Simulation summary

Task: estimate the DFT-PBE result for ordered Sr0.5Ca0.5HfO3 (I-42m).
Answer: volume per atom 14 Å³/atom

Q: What does optB88-vdW give for a sheet of VS2?
A: The D(E) averaged from about 0.2 eV below to about 0.2 eV above EF is 0.822 states/eV per atom and the mean 2D Young's modulus is 89.75 N/m.

Q: What does DFT-r2SCAN give for Ni2CoRb3F9 (P63/mmc)?
A: The maximum local spin moment is 2.730 μB.

Q: What does MEAM (force field) give for NiFeMn (P3m1)?
A: The lowest Γ-point phonon frequency excluding acoustic modes (imaginary reported as negative) is 94.45 1/cm.